Computed values

A full inhibitor layer of FC6H4NH2 (bound by FC6H4NH2 + OH* → C6H5NF* + H2O) on amorphous HfO2 with 6.7 OH per nm² (1.19 nm² cell, 3.3 molecules per nm²) was studied in r²SCAN+rVV10 (remark: one patch of a glass that a learned potential made), where its diameter of the largest hole left once the weakest-bound molecule is removed equals 2.8 angstrom.
Within transition-state theory on optB88-vdW//r²SCAN+rVV10, the reaction HfCp(NMe2)3 → Hf(C5H5)(NMe2)2* + NMe2* (HfCp(NMe2)3 = (cyclopentadienyl)tris(dimethylamido)hafnium) at a full inhibitor layer of butanoic acid (bound by nPrCOOH → C4H7O2* + ½ H2; 6.1 per nm²), less one molecule per cell, on clean (111) surface of copper (1.48 nm² supercell, gas pressure 10 Pa) (remark: not checked against measurements; a higher saddle may lie on the way; a surface atom is drawn up, over an unknown barrier; an unconfirmed saddle; with estimated vibrations) is found to have a log10 of the surface reaction rate constant relative to the adsorbed state, k in s⁻¹, T = 250 °C of -18.6.
Tetrakis(ethylmethylamido)hafnium adsorbed on amorphous Si3N4 functionalized with fluorine at 4.3 atoms/nm² and NH at 4.3 groups/nm² (1.16 nm² supercell, gas pressure 10 Pa) was studied in transition-state theory on r²SCAN+rVV10 (remark: not checked against measurements; crowded by its periodic images; one patch of a glass that a learned potential made; the slab has a lower form), where its log10 of the equilibrium fractional coverage by the intact molecule at 250 °C, ignoring reactions equals -6.5.
Within r²SCAN+rVV10, the reaction O-[C3H9Si]* + Mn(iPr-amd)2 → O-Mn(iPr-amd)* + [C3H9Si]iPr-amd (Mn(iPr-amd)2 = bis(N,N'-diisopropylacetamidinato)manganese) at a full inhibitor layer of (dimethylamino)trimethylsilane (bound by SiMe3(NMe2) + H* → SiC3H9* + C2H7N; 2.8 per nm²), less one molecule per cell, on amorphous SiO2 with 4.1 OH/nm² (supercell area of 1.45 nm²) (remark: not checked against measurements; a higher saddle may lie on the way; an unconfirmed saddle; crowded by its periodic images; one patch of a glass that a learned potential made; the slab has a lower form) is found to have an activation barrier from the adsorbed state of 2.95 eV.
Within transition-state theory on rev-vdW-DF2//r²SCAN+rVV10, the reaction MoO2Cl2 → MoO2Cl2* (between the inhibitors) at a full inhibitor layer of butanoic acid (bound by nPrCOOH → C4H7O2* + ½ H2; 5.6 per nm²), less one molecule per cell, on pristine (100) surface of TiN (1.78 nm² supercell, gas pressure 10 Pa) (remark: not checked against measurements; from a constrained structure, not a true saddle; the adsorbed precursor is ionized, so this holds only at about one per cell; the top may be a constrained point on the way into the layer; with estimated vibrations) is found to have an Arrhenius activation energy of the reaction from the adsorbed state at 400 °C of 0.31 eV, a log10 of the surface reaction rate constant relative to the adsorbed state, k in s⁻¹, T = 400 °C of 9.8 and a base-10 logarithm of the per-site forward rate in s⁻¹ at 400 °C, assuming no reverse reaction of 1.1.
The reaction Hf(NMe2)4 → C8H23HfN4* + H* (by C-H scission; Hf(NMe2)4 = tetrakis(dimethylamido)hafnium) at a full inhibitor layer of octylphosphonic acid (bound by OctPO3H2 → PC8H18O3* + ½ H2; 5.4 per nm²) on bare W(110) (1.48 nm² cell) was studied in optB88-vdW//r²SCAN+rVV10 (remark: not checked against measurements; a surface atom is drawn up, over an unknown barrier; from a constrained structure, not a true saddle; its electronic state is in doubt), where its apparent barrier (transition state vs. separated reactants) equals 12.36 eV, its activation barrier from the adsorbed state equals 13.19 eV and its ΔE‡ shift of the TS level by the inhibitor (inhibited − uninhibited, best site on each) equals 15.28 eV.
The reaction Ru(EtCp)2 → C14H17Ru* + H* (by C-H scission; Ru(EtCp)2 = bis(ethylcyclopentadienyl)ruthenium) at a full inhibitor layer of benzenethiol (bound by PhSH → C6H5S* + ½ H2; 1.9 per nm²) on bare Ru(0001) (1.57 nm² cell, gas at 10 Pa) was studied in transition-state theory on optB88-vdW//r²SCAN+rVV10 (remark: not checked against measurements; the inhibitors move aside, over an unknown barrier; with estimated vibrations), where its Arrhenius activation energy of the reaction from the adsorbed state at 250 °C equals 0.92 eV, its log10 of the surface reaction rate constant relative to the adsorbed state, k in s⁻¹, T = 250 °C equals 4.0, its log kb (base 10, backward reaction, s⁻¹) at 250 °C equals 11.4 and its log10 of the fraction of impinging molecules that react at 250 °C equals -6.5.
Within transition-state theory on ωB97M-V//r²SCAN+rVV10, the reaction Mo(PhEt)(PhEt·H)* + H2 → Mo(PhEt·H)(H2)* + PhEt on a-Al2O3 (7.2 OH/nm²) bearing O-Mo(PhEt)(PhEt·H)* formed by O-H* + Mo(PhEt)2 → O-Mo(PhEt)(PhEt·H)* (2.22 nm² supercell, gas pressure 10 Pa) (remark: not checked against measurements; a lower path may exist; one patch of a glass that a learned potential made; the slab has a lower form; with estimated vibrations) is found to have a log10 of the surface reaction rate constant relative to the adsorbed state, k in s⁻¹, T = 250 °C of -1.5.
Within r²SCAN+rVV10, dimethylbis(methylcyclopentadienyl)hafnium adsorbed on amorphous MoO3 with 4.1 OH per nm² (a model of molybdenum's native oxide) (1.46 nm² cell) (remark: not checked against measurements; one patch of a glass that a learned potential made) is found to have a molecular ΔE_ads (negative for binding) of -0.99 eV.
The reaction O-H* + Ru(EtCp)2 → O-Ru(EtCp)* + EtCpH (Ru(EtCp)2 = bis(ethylcyclopentadienyl)ruthenium) at a full inhibitor layer of (dimethylamino)trimethylsilane (bound by SiMe3(NMe2) + H* → SiC3H9* + C2H7N; 2.5 per nm²) on amorphous Si2N2O (1.7 NH2/nm², 3.4 OH/nm², 3.4 NH/nm²) (supercell area of 1.18 nm²) was studied in HSE06-D3(BJ)//r²SCAN+rVV10 (remark: not checked against measurements; from a constrained structure, not a true saddle; its edge-sharing tetrahedra may be unusually reactive; one patch of a glass that a learned potential made; the slab has a lower form), where its apparent barrier (transition state vs. separated reactants) equals 4.42 eV, its activation barrier from the adsorbed state equals 5.12 eV and its ΔE‡ shift of the TS level by the inhibitor (inhibited − uninhibited, best site on each) equals 3.12 eV.
Within transition-state theory on rev-vdW-DF2//r²SCAN+rVV10, H2 adsorbed on wurtzite CoO(0001) with 5.7 bridging OH per nm² (a model of cobalt's native oxide), carrying the product of MoO2Cl2 → MoO2Cl* + Cl* (1.40 nm² supercell, gas pressure 10 Pa) (remark: not checked against measurements; this method nearly closes the oxide's gap) is found to have a log10 of the equilibrium fractional coverage by the intact molecule at 250 °C, ignoring reactions of -7.9.